Calculated properties

Cl on Rh's site in Rh2Si (Pnma) (the 4c Rh site whose nearest neighbor is Si at 2.47 Å) was studied in PBEsol + defect scattering theory (remark: not checked against measurements), where its orientationally averaged specific residual resistivity (dilute limit) equals 59.1 μΩ cm per at.%. A Ga atom (bonded to 3 N of the surface) of reacted GaMe3 (split into Ga (on N) and 3 × CH3 (on Si)) on bare (0001) β-Si$_{3}$N$_{4}$ (coverage 0.67 per nm²) was studied in r2SCAN ΔSCF on r2SCAN+rVV10 geometries (remark: its lab check passed, but had no case like this; the surface is metastable, as it has a lower form; its calibration, in a metal, may not carry over; other products may be lower), where its Ga 2p3/2 core-electron binding energy (CEBE) from the adsorbate-free substrate's vacuum level on a scale anchored to one measured line equals 1123.94 eV. the gas-phase dissociative ionization e⁻ + TiF(OH)2 → TiF(OH) + OH⁺ + 2 e⁻ was studied in ωB97M-V//ωB97X-D3(BJ) (remark: not checked against measurements), where its 0 K thermochemical limit for the reaction equals 18.08 eV. Within HSE, Bi adatom on a freestanding GaS monolayer (remark: such sites, shapes and spins missed their lab check) is found to have a perpendicular height of the Bi atom above the sheet's outermost atomic plane for q = +1 of 2.46 Å, a net atomic charge of Bi from Bader analysis, charge state +1 of 0.63 e, a total spin magnetization for charge state 0 of 3 Bohr magnetons, a d(Bi–S) to the nearest neighbour at q = 0 of 4.32 Å, a perpendicular height of the Bi atom above the sheet's outermost atomic plane for q = 0 of 3.78 Å and a net atomic charge of Bi from Bader analysis, charge state 0 of 0.02 e. A fluorine–vacancy defect pair (F$_{O}$–V$_{Zr}$) in HfZrO$_{4}$ (#7) (polar orthorhombic phase, Hf and Zr in alternate (001) planes, charge -1, on the O site with 2 Hf at 2.04 to 2.13 Å and 1 Zr at 2.17 Å) was studied in r²SCAN, where its Bader charge on a single O atom at 2.1 Å from the defect centre equals -0.63 e, its Bader charge on a single O atom at 2.2 Å from the defect centre equals -1.27 e, its Bader charge of one O atom 2.4 Å from the defect center (lower value of the 2 types at that distance) equals -1.25 e, its q$_{Bader}$(O) for one atom 2.4 Å from the defect center (higher of 2 distinct values at this distance) equals -0.77 e, its Bader charge on a single Hf atom at 2.6 Å from the defect centre equals 2.66 e and its Bader charge on a single O atom at 2.7 Å from the defect centre equals -1.31 e. Within r2SCAN+rVV10, the etch step (*Si)SiCl3 + Cl(g) → *Si• + SiCl4(g) (Cl• breaking the last Si-Si back bond; once the site has reacted with 2 Cl2) on Si$_{0.5}$Ge$_{0.5}$(100)-(2×1) with its dimer atoms each bearing one Cl (1.22 nm² cell) (remark: this method missed its lab check on barriers; includes the strain of a crowded layer; one random arrangement of the alloy; semilocal DFT tends to lower or remove radicals' barriers; without the halogen atom's spin-orbit coupling) is found to have a transition-state energy relative to the separated reactants of 0.07 eV. Within TASK on r2SCAN geometries, crystalline silicon (Fd-3m) with 7.7×10²⁰ cm⁻³ of boron impurities occupying 1.56% of the lattice sites (periodic array of neutral dopants, at the undoped r2SCAN lattice, no spin-orbit coupling) (remark: the same calculation in HSE06 missed its lab check) is found to have an optical effective mass of holes m*$_{opt}$ of 0.333 m0 and an ω$_{p}$ (unscreened) of 1.79 eV. Within rev-vdW-DF2, OSiO on the Al-terminated (001) surface of θ-phase CuAl$_{2}$ (remark: this method missed its lab check; the surface itself rearranges) is found to have a formation energy relative to H$_{2}$O(g), SiH$_{4}$(g) and H$_{2}$(g) of -3.28 eV. Within DD-r2SCAN, a substitutional silver impurity at the gallium site (Ag$_{Ga}$) in β-Ga$_{2}$O$_{3}$ (in its lowest form at each charge) (remark: the supercell may bias an open shell's anisotropy; not checked against measurements) is found to have a rate of change of the formation energy with equibiaxial tensile strain in (001), charge -1, Fermi level at the top of the valence band of -198 meV/% and a strain sensitivity of the charged-state formation energy at the VBM, q = -1, uniaxial tensile stress along [100], signed per unit tensile strain of -19 meV/%. A gallium–vacancy defect pair (Ga$_{B}$–V$_{B}$) in zinc-blende BN (in the lowest form on its migration path) was studied in GGA-PBEsol (remark: not checked against measurements), where its lowest principal value of the elastic dipole tensor for q = -3, E$_{F}$ = E$_{VBM}$ (positive = expansive) equals 22.6 eV, its second-largest principal value of the elastic dipole tensor P$_{ij}$ at q = -3 with the Fermi level at the valence band edge (positive sign for expansion) equals 33.2 eV and its largest eigenvalue of the defect force-dipole tensor at charge -3, with the Fermi level at the valence band edge (positive when the defect expands the lattice) equals 37.0 eV. A free-standing [001] nanowire (d = 0.48 nm) of TiSi (#62) (6 atoms per repeat, as Ti3Si3) was studied in PBEsol on rescaled r2SCAN geometries (remark: this method missed its lab check on elements' work functions; partly reconstructed from the ideal cut), where its work function equals 3.82 eV. Hf(NMe2)4 adsorbed on amorphous HfO2 with 6.7 OH per nm² (coverage 0.84 per nm², intact) was studied in HSE06-D3//r2SCAN+rVV10 (remark: not checked against measurements; one small patch, and a learned potential made the glass; at best metastable, as a reacted form is lower in r2SCAN+rVV10; a bond of the surface opens), where its E$_{ad}$ (negative values indicate attraction to the surface) equals -2.18 eV. substitutional Ti on the Si site at the Si-terminated CoSi$_{2}$(111)/β-Si$_{3}$N$_{4}$(0001) coincidence interface (one solute atom per 0.49 nm², matched at 4:1 surface cells, rotated by 0°, Si3N4 strained by -1.2% and -1.2%) was studied in r²SCAN (remark: not checked against measurements; an idealized interface, with no sites tried inside the Si3N4; the fracture surfaces are metastable), where its free-surface segregation energy from a substitutional site in bulk CoSi$_{2}$ (negative if bound), solute on the CoSi$_{2}$ fracture surface equals -0.32 eV. adsorbed SiF$_{2}$ on Si-terminated Mo$_{3}$Si(110) was studied in optB88-vdW//rev-vdW-DF2 (remark: the same calculation in rev-vdW-DF2 missed its lab check), where its adsorption energy, with more negative values meaning stronger binding equals -1.92 eV and its formation energy relative to HF(g), SiH$_{4}$(g) and H$_{2}$(g) equals -3.12 eV. Within HSE, a substitutional antimony impurity at the gallium site (Sb$_{Ga}$) in wurtzite GaN (net spin 0 μB at charge +2 and 1 μB at charge +1) (remark: such energies were too low in their lab check) is found to have a vertical electron photoionization energy of the defect in charge state +1 of 1.44 eV and a vertical emission energy for recombination of a valence band hole with the defect in charge state +1 of 1.77 eV. A helium interstitial (He$_{i}$) in face-centered cubic Ir (in the lowest form on its migration path) was studied in GGA-PBEsol (remark: this method missed its lab check), where its Ω$_{rel}$ equals 7.0 Å³. CsCl-type IrAl(110) under a thin melt-quenched SiO2 layer deposited with about 4 extra O atoms per nm² (layer of 41 atoms per nm², mean of 2 samples, 101 Å² surface cell) was studied in r²SCAN (remark: not checked against measurements; a learned potential made the layer; a wider cell would probably scatter more), where its share of surface-reflected electrons that conserve k∥ equals 0.76 and its share of reflected electrons that change band equals 0.14. a superlattice of alternating rutile TiO$_{2}$ and GeO$_{2}$ layers in the (001) orientation (3 and 3 cation planes in turn, stress-free, space group Amm2, the ideal rutile cell's axes a ≤ b, single domain at 0 K and fixed strain) was studied in GGA-PBEsol (remark: the same calculation in r2SCAN+rVV10 missed its lab check; the cell is polar, so this may be a frozen ferroelectric's response; undoped rutile TiO2 comes out much too soft), where its isotropic average of the static dielectric tensor equals 40.3, its out-of-plane static dielectric constant equals 26.8, its zero-frequency relative permittivity along a equals 47.0, its static dielectric constant along b equals 47.0 and its static k value in the c direction equals 26.8. CaCu5-type YCu$_{5}$ was studied in PBEsol + Boltzmann transport (remark: the same calculation in r2SCAN missed its lab check), where its phonon-limited electrical resistivity along a at 673 K equals 33.8 micro-ohm cm, its electrical resistivity due to phonon scattering at 673 K, current along c equals 14.6 micro-ohm cm and its phonon-limited electrical resistivity at 673 K, averaged over directions equals 23.5 micro-ohm cm. Within HSE06 + Boltzmann transport with a constant relaxation time, ScPtIn (#189) (r2SCAN structure) (remark: the same calculation in r2SCAN missed its lab check on Hall coefficients for a constant mean free path; so anisotropic that a polycrystal's value can lie far from the mean) is found to have a 295 K ordinary Hall coeff. (low field, B along a, − for electrons, + for holes) of 0.735 ×10⁻¹⁰ m³/C, an ordinary Hall resistivity per unit field ρ$_{H}$/B at 295 K for weak B along c (negative for electron-like conduction) of 14.6 ×10⁻¹⁰ m³/C and an ordinary ⟨R$_{H}$⟩ (295 K, B → 0, orientation average) of 5.37 ×10⁻¹⁰ m³/C. the gas-phase oxidative addition of SiH$_{4}$ to CoCl$_{2}$ to form CoH(SiH$_{3}$)Cl$_{2}$ was studied in ωB97M-V//ωB97X-D3(BJ) (remark: this method missed its lab check on activation energies; a lower saddle may exist; part of the path wasn't followed, so the barrier may be higher), where its transition-state enthalpy at 298 K (relative to the separated reactants, sextet path) equals 418.5 kJ/mol. Within RPBE//r2SCAN+rVV10, the etch step *MoOCl2 + *Cl → MoOCl3(g) (the Mo is an adatom, and takes Cl from the terrace) on Mo(110) whose terrace holds 3.6 Cl atoms per nm² (1.12 nm² cell) (remark: not checked against measurements; a higher saddle may lie on the way; the open-shell product is less sure; the saddle may be that of another motion) is found to have a largest cumulative energy rise from any state to a later one on the reaction and desorption pathway of 3.39 eV. Within DD-RSH-CAM, a substitutional scandium impurity at the lanthanum site (Sc$_{La}$) in hexagonal La$_{2}$O$_{3}$ is found to have a Sc–O nearest-neighbour bond length for charge +2 of 1.99 Å, an off-center displacement of Sc (charge state +2) of 0.44 Å, a Sc–O nearest-neighbour bond length for charge 0 of 2.00 Å, an off-center displacement of Sc (charge state 0) of 0.50 Å, a Sc–O nearest-neighbour bond length for charge -1 of 1.99 Å and an off-center displacement of Sc (charge state -1) of 0.49 Å. Within LAK on r2SCAN geometries, an O atom (bonded to 1 In and 2 Ga; 2.55 Å from the defect) at an O vacancy holding one H (charge -1; as H on metal; the missing O was bonded to 2 In and 1 Zn; nearest metals Zn at 1.4 Å, Ga at 1.5 Å, In at 2.4 Å, Zn at 2.9 Å and Zn at 3.5 Å) in melt-quenched amorphous InGaZnO$_{4}$ (quench rate 3 K/ps) (remark: such values missed their lab check; a learned potential made the glass; metals trap two of the electrons, and in HSE06 such forms are almost never as stable as charge +1) is found to have a ¹⁷O quadrupole coupling constant (C_Q) of 4.97 MHz.